Simulation summary

BiC3Ti4 (#166), V_Ti^× center (6-fold site), calculated in a cell of 32 atoms | DFT-PBEsol | average DOS within approximately ±0.4 eV of the Fermi level: 0.486 states/eV per atom
Ta4CoSi (P4/mcc) | DFT-PBEsol | average DOS within approximately ±0.4 eV of the Fermi level: 0.770 states/eV per atom
LaO4Sc2 (#141), Lu_Sc center, sublattice concentration 1/8 | DFT-PBEsol | average DOS within approximately ±0.4 eV of the Fermi level: 0.382 states/eV per atom
LaY14Zr (#123), V_Y^× center (site 5 of 5), calculated in a cell of 32 atoms | DFT (r2SCAN) | average DOS within approximately ±0.4 eV of the Fermi level: 1.549 states/eV per atom
Co4PtZn4 (#8) | DFT-PBEsol | average DOS within approximately ±0.4 eV of the Fermi level: 1.023 states/eV per atom | degree of spin polarisation around E_F: -66.63 % | maximum atom-resolved spin moment: 1.414 μ_B
ZrPd2Sb (P63/mmc), As substituting for Sb, 1 in 8 | DFT (r2SCAN) | average DOS within approximately ±0.4 eV of the Fermi level: 0.518 states/eV per atom
Cr2N5Zr3 (#12) | SOGGA | average DOS within approximately ±0.4 eV of the Fermi level: 0.386 states/eV per atom | degree of spin polarisation around E_F: -6.05 % | maximum atom-resolved spin moment: 2.300 μ_B
hcp Ru (P63/mmc), Ga substituting for Ru, 1 in 36 | r2SCAN+D3(BJ) | average DOS within approximately ±0.4 eV of the Fermi level: 0.794 states/eV per atom